Computed values

With Boltzmann equation in r2SCAN, we obtain for MnGeO4 in P2/c (remark: without scattering by spins) a ratio of the best direction's lattice thermal conductivity to the worst's at 300 K by the Boltzmann equation in r2SCAN of 1.16, a lattice thermal conductivity in its worst direction at 300 K by the Boltzmann equation in r2SCAN of 27.97 W/(m K) and a mean lattice thermal conductivity at 300 K by the Boltzmann equation in r2SCAN of 29.67 W/(m K).
Calculations on orthorhombic PdSeS in Pca21 (temperature: 900, bands: hse06, carriers: electrons, doping: 19) with r2SCAN's bands fitted to HSE06's (with spin-orbit coupling) yield a band gap of the bands used, in HSE06 with spin-orbit coupling of 0.80 eV.
Calculations on an orthorhombic KAlSb4(102) slab in Pnma with r2SCAN+rVV10 (remark: perhaps lowered by a distortion) yield a surface energy of 0.58 J/m².
With r2SCAN+rVV10, we obtain for rhombohedral Cs2Pd3PtSe6 in R-3m a hole mass in the heaviest direction of 8.51 mₑ, a holes' distance to the next band at their edge of 0.21 eV, a holes' least distance to the next band, among the states near their edge of 0.00 eV and a distance from the holes' edge to the other spin's of 0.00 eV.